α-cristobalite SiO₂(101) surface with 4.9 NH₂/nm², band of the N-C stretch of CH3 bonded to N (mixed with the C-C stretch of CH3 bonded to C; the lower in wavenumber of 2 such; one mode per cell) at the reacting site after the step N-H* + Hf(NEtMe)4 → N-Hf(NEtMe)3* + HNEtMe, 1.6 nm² cell by rev-vdW-DF2 (remark: one of several forms of this termination; the product may have lower forms) -> mean bond distance of the stretching bonds 1.459 Å